compound; space group; system; method; density of states within about 0.2 eV of the Fermi level [states/eV per atom]
molybdenum(IV) telluride; -; 2D form; BLYP; 0.187
NiPtGeSi; Pmn2₁; -; AM05; 0.303